DFT results

LDA gives SnGeSi6 [R3m] a formation enthalpy of 0.07 eV per atom.